Computed values

crystal & space group & system & method & remark & result \\
\hline
PdAu & - & (11-20) film, about 7 Å thick ({110} on the underlying cubic axes), with Pt for the outermost Pd & DFT-PBE & doubtful & density of states within about 0.2 eV of the Fermi level 0.960 states/eV per atom \\
Ni2Cu5 & C2/m, no. 12 & (1 0 0)-oriented surface, 4.1 Å slab & DFT-PBEsol & doubtful & density of states within about 0.2 eV of the Fermi level 0.842 states/eV per atom \\
RuPd2NiGe2 & P-4m2 & (001) surface, 13.0 Å film & DFT-PBEsol & - & density of states within about 0.2 eV of the Fermi level 0.973 states/eV per atom \\
epsilon-FeSi-type NiSi & - & (1 1 0)-oriented surface, 9.5 Å slab & DFT (LDA) & - & density of states within about 0.2 eV of the Fermi level 0.407 states/eV per atom \\
Sn4As3 & R-3m, no. 166 & - & DFT-PBE & doubtful & density of states within about 0.2 eV of the Fermi level 0.368 states/eV per atom \\
ordered PtSi0.5Ge0.5 & Pmc2_1, no. 26 & (0 1 0)-oriented surface, 18.3 Å slab & DFT-PBE & - & density of states within about 0.2 eV of the Fermi level 0.412 states/eV per atom \\
NiFe & Cmmm, no. 65 & (0 1 0)-oriented surface, 21.5 Å slab & DFT-PBE & - & density of states within about 0.2 eV of the Fermi level 0.812 states/eV per atom; spin polarisation near the Fermi level -64.01 %; largest spin moment on one atom 2.941 μB \\
L12 AuCu3 & Pm-3m & (111) surface, 6.5 Å film & MS2 & doubtful: the k-mesh, or the interpolation on it, may be too coarse & density of states within about 0.2 eV of the Fermi level 0.492 states/eV per atom \\
TaW2 & Fmmm, no. 69 & - & DFT-PBEsol & - & density of states within about 0.2 eV of the Fermi level 0.441 states/eV per atom; mean Fermi velocity 7.834 10⁵ m/s \\
MgHf2N3I & P4/mmm, no. 123 & - & DFT-PBEsol & - & density of states within about 0.2 eV of the Fermi level 0.225 states/eV per atom \\
Fe2CoNi & P4/mmm, no. 123 & - & DFT (LDA) & - & density of states within about 0.2 eV of the Fermi level 1.276 states/eV per atom; mean Fermi velocity 2.242 10⁵ m/s; spin polarisation near the Fermi level -75.63 %; largest spin moment on one atom 2.594 μB \\
AlBNSb & R3m, no. 160 & (11-20)-oriented surface, 8.5 Å slab & DFT-PBEsol & - & density of states within about 0.2 eV of the Fermi level 0.128 states/eV per atom \\
PtCdSb3 & I4mm, no. 107 & - & DFT-r2SCAN & - & density of states within about 0.2 eV of the Fermi level 0.462 states/eV per atom \\
Y2GaSn2As & Amm2 & (010) surface, 6.6 Å film & DFT-PBE & - & density of states within about 0.2 eV of the Fermi level 0.709 states/eV per atom \\
Co2Si & Pnma & (100) surface, 9.8 Å film & DFT-PBE & - & density of states within about 0.2 eV of the Fermi level 1.045 states/eV per atom; spin polarisation near the Fermi level -30.14 %; largest spin moment on one atom 1.474 μB \\
TaWN2 & Imm2, no. 44 & (1 0 0)-oriented surface, 5.8 Å slab & DFT-r2SCAN & - & density of states within about 0.2 eV of the Fermi level 0.590 states/eV per atom \\